titanium nitride TiN in #225, step B, running along a close-packed row and exposing a triangular microfacet, on the titanium-terminated (111) surface, single-height unreconstructed steps separated by 8.6 Å terraces on (221), edge termination ranked second in stability by PBEsol at the centre of the chemical potential window, lowest coordination number 2 on Ti, 0.33 N atoms missing per period with respect to bulk and terraces by PBEsol (remark: such dipoles came out smaller than the few measured ones) → step dipole moment per period (positive if it lowers the work function) 0.501 D
Co in #194, step along the [1̄21̄0] direction, of the type produced by an offcut toward (0001), on the (101̄1)-oriented surface, one-layer step derived from non-reconstructed vicinal (101̄2), 5.5 Å terraces capped by a narrowly spaced plane pair, second most energetically favorable edge termination at the PBEsol level, its lowest-coordination site being Co with 7 nearest neighbors by PBEsol (remark: such dipoles came out smaller than the few measured ones) → step dipole moment per period (positive if it lowers the work function) 0.126 D